Computed values

transition-state theory on r²SCAN+rVV10 (no better than guessing on published processes) predicts that the initial uptake of bis(cyclopentadienyl)ruthenium after the inhibitor trimethoxy(propyl)silane (100 Pa; a layer with a one-molecule gap in each cell wherever it stays) on clean TiN(100) vs. a-SiO₂ with 4.1 OH/nm² (precursor pressure of 10 Pa) (remark: this method missed its lab check on sticking probabilities; first steps on ideal surfaces, not a film's selectivity; one patch of a glass that a learned potential made; the limits are for a further step that takes 1 s or no time; the slab has a lower form; this approach missed its lab check on selectivity; uptake on TiN(100) may be too high) has a lower end of the estimated range of log10 of the TiN(100) versus SiO₂ uptake-rate ratio at 250 °C of 4.5, a lower end of the estimated range of log10 of the TiN(100) versus SiO₂ uptake-rate ratio at 350 °C of 3.1, an upper estimate of the log10 relative uptake rate, TiN (100) versus SiO₂, at 250 °C of 9.3 and an upper estimate of the log10 relative uptake rate, TiN (100) versus SiO₂, at 350 °C of 7.2.

ωB97X-D3(BJ) predicts that gaseous BCpCl2⁻ (doublet, anion of: dichloro(cyclopentadienyl)borane) has a ∠(Cl–B–Cp)_max of 147 °.

r²SCAN+rVV10 with HSE06 band edges predicts that a Crᵢ center in rhombohedral MoS₂ (remark: a lower state may be missing; a charge may not be stable; such peaks were too low in GaN) has an emission peak energy for radiative electron capture in charge state +2 of 1.15 eV.

B2GP-PLYP-D3(BJ)//ωB97X-D3(BJ) gives the gas-phase dissociation Mo(CO)4(OH2) → Mo(CO)4 + H2O (remark: not checked against measurements) a bond dissociation energy at 0 K of 0.98 eV.